Simulation summary

detailed balance with unit sticking on RPBE//rev-vdW-DF2 gives CH3 adsorbed on the (10-12) facet of NbSi2 with Si as the terminating layer (remark: the same calculation in rev-vdW-DF2 missed its lab check on binding energies) a log10 of the desorption rate constant in s⁻¹ (200 °C) of -3.7, a log10 of the desorption rate constant in s⁻¹ (300 °C) of -0.2 and a log10 of the desorption rate constant in s⁻¹ (400 °C) of 2.3.

detailed balance with unit sticking on rev-vdW-DF2 predicts that CH3CHNCH3 adsorbed on the Al/Ni-terminated NiAl(110) surface (remark: this method missed its lab check on binding energies) has a log10 of the desorption rate constant in s⁻¹ (200 °C) of 6.7, a log10 of the desorption rate constant in s⁻¹ (300 °C) of 8.2 and a log10 of the desorption rate constant in s⁻¹ (400 °C) of 9.3.

detailed balance with unit sticking on rev-vdW-DF2 predicts that PhEt adsorbed on Mo(110) (PhEt: ethylbenzene) (remark: this method missed its lab check on binding energies) has a log10 of the desorption rate constant in s⁻¹ (200 °C) of -10.4, a log10 of the desorption rate constant in s⁻¹ (300 °C) of -5.4 and a log10 of the desorption rate constant in s⁻¹ (400 °C) of -2.0.

detailed balance with unit sticking on RPBE//rev-vdW-DF2 gives SiCl2(ads) on Si-terminated MoSi2(112), tetragonal phase (remark: the same calculation in rev-vdW-DF2 missed its lab check on binding energies) a log10 of the desorption rate constant in s⁻¹ (200 °C) of 3.0, a log10 of the desorption rate constant in s⁻¹ (300 °C) of 5.4 and a log10 of the desorption rate constant in s⁻¹ (400 °C) of 7.1.

detailed balance with unit sticking on optB88-vdW//rev-vdW-DF2 predicts that single-atom Cl adsorbate on the Ir(111) facet (remark: the same calculation in rev-vdW-DF2 missed its lab check on binding energies) has a log10 of the desorption rate constant in s⁻¹ (200 °C) of -18.4, a log10 of the desorption rate constant in s⁻¹ (300 °C) of -12.7 and a log10 of the desorption rate constant in s⁻¹ (400 °C) of -8.7.

detailed balance with unit sticking on optB88-vdW//rev-vdW-DF2 predicts that Ru(acac)2(CO)2 adsorbed on Ru(0001) (acac: acetylacetonate) (remark: the same calculation in rev-vdW-DF2 missed its lab check on binding energies) has a log10 of the desorption rate constant in s⁻¹ (200 °C) of -8.8, a log10 of the desorption rate constant in s⁻¹ (300 °C) of -3.5 and a log10 of the desorption rate constant in s⁻¹ (400 °C) of 0.2.

detailed balance with unit sticking on rev-vdW-DF2 predicts that CH3Cl adsorbed on the (10-12) facet of TaSi2 with Si as the terminating layer (remark: this method missed its lab check on binding energies) has a log10 of the desorption rate constant in s⁻¹ (200 °C) of 12.3, a log10 of the desorption rate constant in s⁻¹ (300 °C) of 12.7 and a log10 of the desorption rate constant in s⁻¹ (400 °C) of 13.0.

detailed balance with unit sticking on optB88-vdW//rev-vdW-DF2 gives MoCl5(ads) on β-Mo2N(001) (Mo/N-term.) (remark: the same calculation in rev-vdW-DF2 missed its lab check on binding energies) a log10 of the desorption rate constant in s⁻¹ (200 °C) of -51.5, a log10 of the desorption rate constant in s⁻¹ (300 °C) of -39.2 and a log10 of the desorption rate constant in s⁻¹ (400 °C) of -30.6.

detailed balance with unit sticking on r2SCAN+rVV10//rev-vdW-DF2 predicts that SiClF3 adsorbed on the (111) facet of CoSi2 with Si as the terminating layer (remark: the same calculation in rev-vdW-DF2 missed its lab check on binding energies) has a log10 of the desorption rate constant in s⁻¹ (200 °C) of 13.1, a log10 of the desorption rate constant in s⁻¹ (300 °C) of 13.4 and a log10 of the desorption rate constant in s⁻¹ (400 °C) of 13.7.

detailed balance with unit sticking on r2SCAN+rVV10//rev-vdW-DF2 gives C2H2 adsorbed on Si-terminated PtSi(011) (axes b < a < c) (remark: the same calculation in rev-vdW-DF2 missed its lab check on binding energies) a log10 of the desorption rate constant in s⁻¹ (200 °C) of -10.0, a log10 of the desorption rate constant in s⁻¹ (300 °C) of -5.3 and a log10 of the desorption rate constant in s⁻¹ (400 °C) of -2.1.

detailed balance with unit sticking on RPBE//rev-vdW-DF2 predicts that RhCp(CO)2 adsorbed on Rh(111) (remark: the same calculation in rev-vdW-DF2 missed its lab check on binding energies) has a log10 of the desorption rate constant in s⁻¹ (200 °C) of 3.6, a log10 of the desorption rate constant in s⁻¹ (300 °C) of 6.1 and a log10 of the desorption rate constant in s⁻¹ (400 °C) of 7.8.

detailed balance with unit sticking on r2SCAN+rVV10//rev-vdW-DF2 gives AlHF2 adsorbed on the Al/Co-terminated CoAl(110) surface (remark: the same calculation in rev-vdW-DF2 missed its lab check on binding energies; the slab's lower magnetic state isn't used) a log10 of the desorption rate constant in s⁻¹ (200 °C) of -14.9, a log10 of the desorption rate constant in s⁻¹ (300 °C) of -9.4 and a log10 of the desorption rate constant in s⁻¹ (400 °C) of -5.6.

detailed balance with unit sticking on r2SCAN+rVV10//rev-vdW-DF2 predicts that an adsorbed chlorine atom on TiSi(210) with Si termination (unit cell with b < c < a) (remark: the same calculation in rev-vdW-DF2 missed its lab check on binding energies) has a log10 of the desorption rate constant in s⁻¹ (200 °C) of -25.6, a log10 of the desorption rate constant in s⁻¹ (300 °C) of -18.7 and a log10 of the desorption rate constant in s⁻¹ (400 °C) of -13.8.

detailed balance with unit sticking on r2SCAN+rVV10//rev-vdW-DF2 gives CH3N(CH3)CH2C(CH3)O adsorbed on the Ni/Si-terminated NiSi(111) surface (remark: the same calculation in rev-vdW-DF2 missed its lab check on binding energies) a log10 of the desorption rate constant in s⁻¹ (200 °C) of -11.8, a log10 of the desorption rate constant in s⁻¹ (300 °C) of -6.1 and a log10 of the desorption rate constant in s⁻¹ (400 °C) of -2.1.

detailed balance with unit sticking on r2SCAN+rVV10//rev-vdW-DF2 predicts that Al(CH3CH(CH2)CH3)2(CH3CH(CH3)O) adsorbed on Al-terminated γ-TiAl(110) (remark: the same calculation in rev-vdW-DF2 missed its lab check on binding energies; some starts fell apart, so it may be short-lived; the slab's lower magnetic state isn't used) has a log10 of the desorption rate constant in s⁻¹ (200 °C) of -3.7, a log10 of the desorption rate constant in s⁻¹ (300 °C) of 0.4 and a log10 of the desorption rate constant in s⁻¹ (400 °C) of 3.2.

detailed balance with unit sticking on optB88-vdW//rev-vdW-DF2 gives the CH3C(CH2)OH/Co(0001) adsorption system (remark: the same calculation in rev-vdW-DF2 missed its lab check on binding energies) a log10 of the desorption rate constant in s⁻¹ (200 °C) of 6.6, a log10 of the desorption rate constant in s⁻¹ (300 °C) of 8.6 and a log10 of the desorption rate constant in s⁻¹ (400 °C) of 9.9.